Simulation summary

With r²SCAN+rVV10, we obtain for triclinic AuGeSe₃ in P1̄, No. 2 a D_calc of 5.95 g/cm3, a formation energy ΔEcp relative to the most competing phases of 25 meV per atom and an atomization energy per atom of 3.39 eV/atom.
Calculations on tetragonal VNiRh₄Ga₂ in P4/mmm, No. 123 with GGA-PBEsol yield a D_calc of 10.52 g/cm3 and a Fermi-level density of states of 0.66 per eV per atom.
With r²SCAN+U+rVV10, we obtain for tetragonal MoF₄ in I4/m, No. 87 a D_calc of 4.28 g/cm3 and a formation energy ΔEcp relative to the most competing phases of 10 meV per atom.
With r²SCAN, we obtain for BaFeTe3 in P1 a D_calc of 5.58 g/cm3, a formation energy ΔEcp relative to the most competing phases of 75 meV per atom and an atomization energy per atom of 3.54 eV/atom.
Calculations on hexagonal Ti₃W₂B₄C₃ in P6̄m2, No. 187 with r²SCAN yield a D_calc of 8.58 g/cm3, a formation energy ΔEcp relative to the most competing phases of 133 meV per atom, an atomization energy per atom of 7.12 eV/atom and a Fermi-level density of states of 0.33 per eV per atom.
Calculations on trigonal CaCo₃Cu₅ in P3m1, No. 156 with r²SCAN yield a D_calc of 7.40 g/cm3, a formation energy ΔEcp relative to the most competing phases of 38 meV per atom, an atomization energy per atom of 4.01 eV/atom and a Fermi-level density of states of 0.44 per eV per atom.
With r²SCAN, we obtain for La4Zn5P in Cmcm a D_calc of 5.95 g/cm3, a formation energy ΔEcp relative to the most competing phases of 63 meV per atom, an atomization energy per atom of 3.26 eV/atom and a Fermi-level density of states of 0.86 per eV per atom.
Calculations on cubic Pt₂Se in Pm3̄n, No. 223 with r²SCAN+rVV10 yield a D_calc of 13.03 g/cm3, a formation energy ΔEcp relative to the most competing phases of 338 meV per atom, an atomization energy per atom of 4.92 eV/atom and a Fermi-level density of states of 0.56 per eV per atom.
Calculations on orthorhombic Ba₃NiTe₄ in Pmmm, No. 47 with r²SCAN yield a D_calc of 5.34 g/cm3, a formation energy ΔEcp relative to the most competing phases of 163 meV per atom, an atomization energy per atom of 3.96 eV/atom and a Fermi-level density of states of 0.42 per eV per atom.
With r²SCAN, we obtain for monoclinic Ga₂O₃ in C2/c, No. 15 a D_calc of 5.94 g/cm3 and an atomization energy per atom of 4.92 eV/atom. In experiments on Ga2O3 (alpha, R-3c), the density is 6.44 g/cm³. In experiments on Ga2O3 (β, monoclinic, C2/m), the cohesive energy is 4.9031 eV per atom (0 K).
With r²SCAN, we obtain for orthorhombic SrRhN₄ in Fmmm, No. 69 a D_calc of 4.87 g/cm3, an atomization energy per atom of 4.71 eV/atom and a Fermi-level density of states of 0.027 per eV per atom.
With r²SCAN, we obtain for ZrMo2O5 in P-1 a D_calc of 6.34 g/cm3, a formation energy ΔEcp relative to the most competing phases of 87 meV per atom, an atomization energy per atom of 6.40 eV/atom and a Fermi-level density of states of 0.14 per eV per atom.
Calculations on rhombohedral NaBO₂ in R3̄c, No. 167 with r²SCAN yield a D_calc of 2.54 g/cm3, a formation energy ΔEcp relative to the most competing phases of -27 meV per atom and an atomization energy per atom of 5.67 eV/atom. As measured, it has a density of 2.46 g/cm³ (hexagonal, 293 K).
With r²SCAN+rVV10, we obtain for monoclinic BiMgVO₅ in P2₁/c, No. 14 a D_calc of 5.52 g/cm3, a formation energy ΔEcp relative to the most competing phases of -11 meV per atom and an atomization energy per atom of 5.34 eV/atom. Measurements on BiMgVO5 (P21/c) find a density of 5.455 g/cm³ (powder, calculated from X-ray cell, X-ray diffraction).
Calculations on orthorhombic CuMgFeO₃ in Pbca, No. 61 with r²SCAN+U yield a D_calc of 4.92 g/cm3 and a formation energy ΔEcp relative to the most competing phases of 27 meV per atom.
With r²SCAN, we obtain for tetragonal Mo₂NiB₂ in P4/mbm, No. 127 a D_calc of 8.80 g/cm3, a formation energy ΔEcp relative to the most competing phases of 65 meV per atom, an atomization energy per atom of 6.10 eV/atom and a Fermi-level density of states of 0.39 per eV per atom. As measured, Mo2NiB2 (Immm) has a density of 8.836 g/cm³.
Calculations on orthorhombic ordered ZrI₁.₅Br₀.₅ in Pmn2₁, No. 31 with r²SCAN+rVV10 yield a D_calc of 5.78 g/cm3, a formation energy ΔEcp relative to the most competing phases of 13 meV per atom and an atomization energy per atom of 4.12 eV/atom.
Calculations on monoclinic AgGaS₂ in P2/m, No. 10 with r²SCAN yield a D_calc of 4.57 g/cm3, a formation energy ΔEcp relative to the most competing phases of 142 meV per atom and an atomization energy per atom of 3.40 eV/atom. As measured, AgGaS2 (chalcopyrite, I-42d) has a density of 4.72 g/cm³ (X-ray).
Calculations on TiRuO4 in P2/c with r²SCAN yield a D_calc of 5.06 g/cm3, a formation energy ΔEcp relative to the most competing phases of 156 meV per atom and an atomization energy per atom of 5.83 eV/atom.
Calculations on triclinic YAgTa₂Te₆ in P1̄, No. 2 with r²SCAN+rVV10 yield a D_calc of 7.76 g/cm3, a formation energy ΔEcp relative to the most competing phases of 46 meV per atom, an atomization energy per atom of 4.57 eV/atom and a Fermi-level density of states of 0.38 per eV per atom.
With r²SCAN, we obtain for HgMnS2 in C2/m a D_calc of 6.09 g/cm3, a formation energy ΔEcp relative to the most competing phases of 79 meV per atom and an atomization energy per atom of 3.00 eV/atom.
Calculations on bixbyite V₂O₃ with r²SCAN yield a D_calc of 4.86 g/cm3, a formation energy ΔEcp relative to the most competing phases of 24 meV per atom, an atomization energy per atom of 6.20 eV/atom and a Fermi-level density of states of 0.56 per eV per atom. Experiment gives V2O3 (R-3c) a density of 4.85 g/cm³ and a cohesive energy of 6.2 eV per atom (heat of atomization of crystalline solid).
Calculations on InGeO in P21/m with r²SCAN yield a D_calc of 5.60 g/cm3, a formation energy ΔEcp relative to the most competing phases of 18 meV per atom and an atomization energy per atom of 4.05 eV/atom.
Calculations on GeMo2N4 in Pnma with r²SCAN yield a D_calc of 7.04 g/cm3, a formation energy ΔEcp relative to the most competing phases of 16 meV per atom, an atomization energy per atom of 5.31 eV/atom and a Fermi-level density of states of 0.13 per eV per atom.
With r²SCAN, we obtain for orthorhombic K₂Co₂O₅ in Cmcm, No. 63 a D_calc of 2.70 g/cm3 and an atomization energy per atom of 4.15 eV/atom.
Calculations on monoclinic MnNbPO₂(PO₄) in P2₁/c, No. 14 with r²SCAN+U+rVV10 yield a D_calc of 3.98 g/cm3 and a formation energy ΔEcp relative to the most competing phases of 95 meV per atom.
With r²SCAN, we obtain for AgHf2BO6 in P-1 a D_calc of 7.53 g/cm3, a formation energy ΔEcp relative to the most competing phases of 74 meV per atom and an atomization energy per atom of 6.76 eV/atom.
Calculations on orthorhombic LuGaHfO₅ in Pnma, No. 62 with r²SCAN yield a D_calc of 8.68 g/cm3 and an atomization energy per atom of 6.70 eV/atom.
Calculations on cubic BaLa₂O₄ in Fd3̄m, No. 227 with r²SCAN yield a D_calc of 5.51 g/cm3, a formation energy ΔEcp relative to the most competing phases of 22 meV per atom and an atomization energy per atom of 6.44 eV/atom.
With r²SCAN, we obtain for monoclinic Ta₄Nb₂O₁₅ in C2/m, No. 12 a D_calc of 6.55 g/cm3 and an atomization energy per atom of 7.17 eV/atom.
Calculations on monoclinic Cu₂Te₃ in P2₁/m, No. 11 (spin-restricted) with r²SCAN+rVV10 yield a D_calc of 6.76 g/cm3, an atomization energy per atom of 3.18 eV/atom and a Fermi-level density of states of 0.257 per eV per atom.
With r²SCAN, we obtain for CuSc3O6 in Cmmm a D_calc of 4.28 g/cm3, a formation energy ΔEcp relative to the most competing phases of 44 meV per atom and an atomization energy per atom of 6.31 eV/atom.